Calculated properties

Calculations on NdGaSb2 (#122) with r2SCAN+rVV10 (remark: 4f levels left out) yield a computed band gap of 0.00 eV. With r²SCAN, we obtain for the (114) surface of Tc2Fe3Al3 (Immm) a surface energy of 2.06 J m⁻². Calculations on ZnIn2SnP4 (#121) with r²SCAN yield a shear modulus of elasticity of 38 GPa and a Young's modulus of elasticity of 97 GPa. With r2SCAN+rVV10, we obtain for SnGe2O6 (#15) an energy separation to the next conduction band at the CBM of 3.25 eV, a minimum energy spacing between the highest and second-highest valence bands near the band edge of 0.08 eV, a hole effective mass in the lightest direction of 1.75 m₀, a m_h* along the heaviest direction of 7.23 m₀, an absolute VBM offset between spin channels of 0.00 eV and an energy separation to the next band at the valence band maximum of 0.14 eV. With Ziman's formula (on r2SCAN's electron-phonon coupling, with PBEsol's spin-orbit correction), we obtain for Sc3IrO (Cmcm) a phonon-limited TCR at 300 K of 0.377 % per K. Calculations on BiSb (#160) with rev-vdW-DF2 yield an atomic volume of 33.6 A^3/atom. With r²SCAN, we obtain for Ga2AlN3 (Cmc21) a mass density of 5.21 g/cm3, an E_compound − E_competing phases of 1 meV atom⁻¹ and a cohesive energy of 4.90 eV atom⁻¹. Calculations on Cu2ZnSiTe2Se2 (#5) with HSE06 yield an ε(0) of 10.2. With HSE06, we obtain for B4C (Cm) a net magnetization of 0.00 μB/atom. Calculations on Th2In (I4/mcm) with the Boltzmann equation for a metal (r2SCAN, scaled by Ziman's formula, with PBEsol's spin-orbit correction) yield a Ziman resistivity ρ_e-ph at T = 77 K (r²SCAN plus SOC correction, if any) of 12.26 micro-ohm cm. With Boltzmann equation in the hybrid HSE06, we obtain for MgFeGaO4 (Imma) (temperature: 300) (remark: without scattering by spins) a HSE06-BTE ⟨κ_l⟩ at 300 K of 19.60 W/mK, a κ_L along the lowest-κ direction at 300 K (HSE06, BTE) of 19.36 W/mK and a HSE06 Boltzmann-transport lattice thermal conductivity anisotropy (highest/lowest direction) at 300 K of 1.03. With r2SCAN+rVV10, we obtain for In2Sn3Bi2 (#58) a mass density of 8.33 g/cm3, an E_compound − E_competing phases of 138 meV atom⁻¹, a cohesive energy of 2.85 eV atom⁻¹ and an electronic density of states at the Fermi level N(E_F) of 0.44 per eV per atom.